Task: estimate the PBEsol+D3 result for a thin film exposing the (010) face of Ga2PAs (~14 Å thick ({11-20} of the parent hexagonal lattice)).
Answer: IP 4.85 eV

Q: What does hybrid DFT (HSE06) give for lithium yttrium fluoride(001) surface (I41/a) (10.7-Å-thick slab)?
A: The IP is 10.32 eV.

Task: estimate the hybrid DFT (HSE06) result for chalcopyrite MgSnSb2(110) surface (9.2-Å-thick slab).
Answer: IP 5.19 eV

Task: estimate the DFT (LDA) result for Mg5ZnO6(110) surface (P-4m2) (11.9-Å-thick slab).
Answer: IP 5.22 eV

Q: What does hybrid DFT (HSE06) give for germanium monotelluride(110) surface (P4/m) (13.8-Å-thick slab)?
A: The IP is 4.54 eV.

Q: What does DFT-PBEsol give for KIrSe2(11-20) surface (R-3m) (7.7-Å-thick slab)?
A: The IP is 3.68 eV.

Q: What does DFT-PBEsol give for InRhO3 perovskite(001) surface (5.3-Å-thick slab)?
A: The IP is 5.20 eV.

Q: What does DFT (r2SCAN) give for an ultrathin sheet of Mg2MnCl6?
A: The IP is 6.96 eV.